r2SCAN ΔSCF on r2SCAN+rVV10 geometries gives a C atom (bonded to O and Co, and to 2 Si and Ti of the surface) of intact adsorbed CoCp(CO)2 on bare C54-TiSi2(001) (coverage 0.64 per nm²) (remark: not checked against measurements; the thin slab distorts; the surface is metastable, as it has a lower form; at best metastable, as a reacted form is lower; a bond of the surface opens) a ΔBE(C 1s) vs. C bonded to O and Co in CpCo(CO)2(g), adsorbate-free work function added of -4.87 eV, an initial-state part of the C 1s shift (relative to C bonded to O and Co in gaseous CoCp(CO)2, after adding the adsorbate-free surface's work function) of -1.35 eV and a final-state (screening) part of the C 1s shift (relative to C bonded to O and Co in gaseous CoCp(CO)2, after adding the adsorbate-free surface's work function) of -3.52 eV.

r2SCAN with semicore states predicts that an O atom (bonded to 1 Ga and 3 Zn at 1.84 to 2.14 Å) in low-density non-crystalline InGaZnO4 (mass density 5.53 g/cm³) (melt-quench model no. 4, without defects) (remark: such values missed their lab check; a learned potential made the glass) has a ¹⁷O quadrupolar coupling constant C_Q of -4.17 MHz.

PBEsol predicts that the Σ5 (210) symmetric tilt grain boundary about the [001] axis in L12 Al3Sc, with Ru substituting for Sc (number of solute atoms per unit GB area = 0.89 nm⁻²) (remark: not checked against measurements) has a segregation energy at the most favourable site relative to the corresponding bulk Al3Sc site, negative if bound of -0.68 eV.

transition-state theory on rev-vdW-DF2//r2SCAN+rVV10 predicts that TiCl4 adsorbed on a full inhibitor layer of aniline (bound by aniline → C6H6N* + ½ H2; 1.9 per nm²) on clean Ru(0001) surface (10 Pa gas pressure, 1.57 nm² cell) (remark: not checked against measurements; with estimated vibrations) has a log10 of the equilibrium fractional coverage of the molecular (non-dissociated) precursor state at 250 °C, ignoring its reactions of 0.0.

ωB97M-V//ωB97X-D3(BJ) gives the gas-phase dissociation HfCpF⁺ → HfF⁺ + Cp (remark: not checked against measurements; spin-contaminated) a ΔE_diss(0 K) of 4.89 eV.

r2SCAN on HSE06 geometries gives C on Si's site next to Pt on Si's site in diamond cubic Si (Fd-3m) (charge -1, spin 1/2, about Cs symmetry, nucleus: C with 3 Si at 1.93 Å and 1 Pt at 2.19 Å, part of the defect, 2.19 Å from the atom with the most spin) (remark: in a test radical the isotropic part was over 25% off the all-electron value) an isotropic HFCC for ¹³C of -2.99 MHz and a dipolar ¹³C hyperfine coupling constant T (A∥ = a_iso + 2T) of 2.26 MHz.

rev-vdW-DF2//r2SCAN+rVV10 predicts that the reaction O-H* + butanal → O-(butanal·H)* on hydroxylated m-ZrO2(-111) slab carrying 4.5 bridging OH per nm² (1.33 nm² supercell) (remark: r2SCAN+rVV10 missed its lab check on barriers) has an apparent barrier (transition state vs. separated reactants) of -0.42 eV.

ωB97X-D3(BJ) gives the pre-reactive complex for gas-phase ligand exchange between Al(CH3)2Cl and SiH2Cl2 to form AlH(CH3)Cl and SiHCl2CH3 (multiplicity = 1) a Si-C bond distance (bond that forms during the reaction) of 4.14 Å and a Mayer bond order for the silicon–carbon bond established in the course of the reaction of 0.00.

r2SCAN + SOC + Boltzmann transport with a constant mean free path predicts that β-WB (Cmcm) (r2SCAN structure, axes c < a < b) (remark: the same calculation in r2SCAN missed its lab check) has a Hall carrier density at 295 K from the absolute value of the average Hall coefficient of 7.88 ×10²² cm⁻³ and a Hall mobility at 295 K divided by the mean free path in nm of 1.08 cm2/V·s.

HSE06 gives an N vacancy near the interface of SiO2 on Si3N4 (0.3 Å into the amorphous Si3N4 from interface 2, at a site bonded to 3 Si) (remark: one site in one model; this method missed its lab check; includes rebonding) a ΔQ between the relaxed geometries of charge states +1 and -1 of 8.5 amu^½ Å.

LDA gives wurtzite AlN with Zr on 6.25% of the cation sites and compensating vacancies on 2.08% of the cation sites ((0001) film at +2% biaxial strain, one quasi-random Al44Zr3N48 cell) (remark: the same calculation in r2SCAN+rVV10 missed its lab check) a thickness coupling coefficient kt² of 20.7 %.

r2SCAN + T-matrix and Boltzmann transport gives chlorine replacing arsenic in cubic boron arsenide (F-43m) (charge q = 0, 2S = 2, n_def = 1×10²⁰ cm⁻³) (remark: this method missed its lab check; leaves out scattering by the defect's spin or reorientation) an average inverse relaxation time for phonon-defect scattering at 1.5 THz (force-constant change ΔK only) of 0.72 ns⁻¹, an average inverse relaxation time for phonon-defect scattering at 2 THz (force-constant change ΔK only) of 3.0 ns⁻¹, an average inverse relaxation time for phonon-defect scattering at 3 THz (force-constant change ΔK only) of 51 ns⁻¹, an average inverse relaxation time for phonon-defect scattering at 4 THz (force-constant change ΔK only) of 110 ns⁻¹, an average inverse relaxation time for phonon-defect scattering at 6 THz (force-constant change ΔK only) of 60 ns⁻¹ and an average inverse relaxation time for phonon-defect scattering at 8 THz (force-constant change ΔK only) of 66 ns⁻¹.